Calculated properties

Within GW (G0W0@PBE), antifluorite Li2Te (under an applied pressure of 4.5 GPa) is found to have a computed smallest direct gap of 5.159 eV.
Within r²SCAN, zinc-blende ZnS is found to have a computed smallest direct gap of 2.719 eV. Experimentally, it has a band gap of 3.54 eV (zincblende, 300 K, direct).